When the neutral complex [In(C4H4O6)(OH)(H2O)2] in water (distorted octahedral, singlet, ligand bound by 1 alcohol OH and 2 carboxyl O, protonated at alcohol O and coordinated alcohol O; ligand, in any protonation state: L-tartrate) is calculated with B3LYP-D4/C-PCM with no outer waters, the largest harmonic vibrational wave number ν̃ is 3807 1/cm.
When a lone O adatom on free-standing phosphorene-like (puckered) monolayer GeSe is calculated with dielectric-dependent range-separated hybrid r2SCAN (remark: a charge is only barely stable), the lowest-energy charge state for a mid-gap Fermi level is 0.00 e, the highest thermodynamically stable charge state is 2 e and the minimum stable charge state is -2 e.
We ran DD-PBE0 on HSE06 geometries on substitutional manganese on the silicon site (Mn(Si)) in beta-N4Si3 (P6_3/m) (charge 0, spin 3/2, about Cs symmetry, nucleus: N with 2 Si at 1.75 Å and 1 Mn at 1.80 Å, 1.8 Å from the atom with the most spin) and found that its isotropic part of the nitrogen-14 hyperfine tensor is -5.95 MHz, its b(¹⁴N) in A∥ = a + 2b is -1.09 MHz, its C_Q(¹⁴N) is -1.77 MHz and its Voronoi spin population of the atom is -0.026 electrons.
When As(OH)2⁺ formation from gas-phase AsO(OH)2 (e⁻ + AsO(OH)2 → As(OH)2⁺ + O + 2e⁻) is calculated with r2SCAN-D4//ωB97X-D3(BJ) (remark: not checked against measurements), the E_th (thermochemical, 0 K) is 11.36 eV.
We ran r2SCAN+rVV10 on a 3-atom Ru cluster on bare ZrN(100) (lowest form found, unreacted with the surface) (remark: this method missed its lab check) and found that its E_b = [n E_adatom/slab − E_cluster/slab − (n − 1) E_slab]/n is 0.47 eV, its E/atom above the bulk metal is 1.67 eV and its binding energy per atom relative to free atoms (positive = bound) is 5.00 eV.
When the reaction O-[C3H9Si]* + MoCl5 → O-MoCl4* + [C3H9Si]Cl at a full inhibitor layer of (dimethylamino)trimethylsilane (bound by SiMe3(NMe2) + H* → SiC3H9* + C2H7N; 2.8 per nm²) on Cu2O(100) with 5.6 bridging OH per 100 Å² (model for the native oxide on copper) (1.43 nm² supercell, gas pressure 10 Pa) is calculated with transition-state theory on optB88-vdW//r2SCAN+rVV10 (remark: not checked against measurements; an unconfirmed saddle; its electronic state is in doubt; the adsorbed precursor is ionized, so this holds only at about one per cell; with estimated vibrations), the lg(k/s⁻¹) for the reaction starting from the adsorbed state, 400 °C is -9.6.
When the reaction [C2H5O]* + Hf(OtBu)4 → OtBu* + [C2H5O]Hf(OtBu)3 (Hf(OtBu)4 = tetrakis(tert-butoxo)hafnium) at a full inhibitor layer of ethanol (bound by EtOH + OH* → C2H5O* + H2O; 5.9 per nm²) on amorphous HfO2 surface bearing 6.7 OH groups per nm² (1.19 nm² supercell, gas pressure 10 Pa) is calculated with transition-state theory on optB88-vdW//r2SCAN+rVV10 (remark: not checked against measurements; from a constrained structure, not a true saddle; one patch of a glass that a learned potential made; the constraint may raise the top; with estimated vibrations), the lg of the reactive collision probability at the surface at 250 °C is -27.2.
We ran rev-vdW-DF2 on the reaction Al(hfac)* → Al* + hfac* on Rh(211) (hfac: hexafluoroacetylacetonate) (remark: this method missed its lab check; a much lower path may exist) and found that its activation barrier relative to the adsorbed reactant is 1.70 eV.
We ran harmonic transition-state theory on r2SCAN+rVV10//rev-vdW-DF2 on the reaction PhEt* → cyclo[C(CHCH3)CHCHCHCHCH]* + H* on Mo(111) (PhEt: ethylbenzene) (remark: the same calculation in rev-vdW-DF2 missed its lab check on barriers) and found that its log10 of the forward rate constant in s⁻¹ at 200 °C is 11.2, its log10 of the forward rate constant in s⁻¹ at 300 °C is 11.5, its log10 of the forward rate constant in s⁻¹ at 400 °C is 11.8, its 300 °C reverse rate constant per site at unit coverages, log10(k/s⁻¹) is 6.4 and its base-10 logarithm of the reactive sticking coefficient at 300 °C is 0.0.
When rock salt Al0.75Sc0.25N with Ge on 12.5% of the cation sites and compensating vacancies on 4.17% of the cation sites (stress-free, one quasi-random Al28Sc12Ge6N48 cell) is calculated with r2SCAN+rVV10, the cell volume per cation is 18.36 Å³.
We ran rev-vdW-DF2 on the step c-[CH2CH2CH2CHCHCH](ad) → chd(ad) + H(ad) on the (111) facet of Ni (chd: 1,3-cyclohexadiene) and found that its d_TS(C-H), breaking bond is 1.46 Å, its magnitude of the imaginary frequency at the transition state in the rigid-slab approximation is 831 1/cm, its net Bader charge of the adsorbate at the transition state is -0.27 e and its change in forward activation energy on including zero-point energy is -0.15 eV.
We ran LC-ωPBE-D3(BJ)/SMD//B3LYP-D4 on the aqueous cleavage of the P-O bond of [PH(O)2-OPH(O)2]²⁻ by water (in neat water with 3 additional explicit waters, associative route) (remark: this method missed its lab check; continuum solvation is poor at so high a charge) and found that its Gibbs free energy of the reactant complex relative to the separated reactants at 25 °C is -2.4 kJ mol⁻¹, its ΔG‡(TS1) relative to separated reactants (P–O formation + 2 H transfers, 25 °C) is 125.4 kJ mol⁻¹, its relative Gibbs energy of the intermediate adduct (25 °C, separated reactants taken as zero) is 98.1 kJ mol⁻¹ and its ΔG(separated reactants → product complex) at 25 °C is -22.7 kJ mol⁻¹.